α-quartz SiO2 (P3_221), magnesium-carbon pair (Mg(Si)–C(O)), charge 0, C1 symmetry, atom: the defect's C, with 1 O and 1 Si as neighbours
functional: r2SCAN
remark: the ground state's spin is unsure
on-site IFC along the stiffest principal axis (rest of the lattice fixed): 50.2 eV/Å²
on-site force constant along the intermediate principal axis (all other atoms fixed): 7.76 eV/Å²
smallest eigenvalue of the on-site force-constant matrix with all other atoms held fixed: 3.49 eV/Å²

4H-SiC (P6_3mc), oxygen-boron pair (O(i)–B(C)), 4H polytype, charge -1, Cs symmetry, atom: the defect's O, with 1 B and 2 Si as neighbours
functional: r2SCAN
on-site IFC along the stiffest principal axis (rest of the lattice fixed): 67.1 eV/Å²
on-site force constant along the intermediate principal axis (all other atoms fixed): 16.4 eV/Å²
smallest eigenvalue of the on-site force-constant matrix with all other atoms held fixed: 2.60 eV/Å²

β-Si3N4, carbon-boron pair (C(Si)–B(Si)), charge +1, Cs symmetry, atom: the defect's B, with 4 N as neighbours
functional: r2SCAN
remark: further local modes may be missing
on-site IFC along the stiffest principal axis (rest of the lattice fixed): 22.7 eV/Å²
on-site force constant along the intermediate principal axis (all other atoms fixed): 22.3 eV/Å²
smallest eigenvalue of the on-site force-constant matrix with all other atoms held fixed: 15.9 eV/Å²

diamond cubic Si (Fd-3m), fluorine-aluminum pair (F(i)–Al(Si)), charge 0, C1 symmetry, atom: the defect's Al, with 1 F and 3 Si as neighbours
functional: r2SCAN
on-site IFC along the stiffest principal axis (rest of the lattice fixed): 13.9 eV/Å²
on-site force constant along the intermediate principal axis (all other atoms fixed): 13.5 eV/Å²
smallest eigenvalue of the on-site force-constant matrix with all other atoms held fixed: 13.1 eV/Å²

monoclinic HfO2, hydrogen-yttrium pair (H(i)–Y(Hf)), charge 0, C1 symmetry, atom: the defect's H, with 1 O, 1 Hf and 1 Y as neighbours
functional: r2SCAN
on-site IFC along the stiffest principal axis (rest of the lattice fixed): 43.4 eV/Å²
on-site force constant along the intermediate principal axis (all other atoms fixed): 2.80 eV/Å²
smallest eigenvalue of the on-site force-constant matrix with all other atoms held fixed: 2.01 eV/Å²
EZP(H) − EZP(D) in the harmonic approximation: 89 meV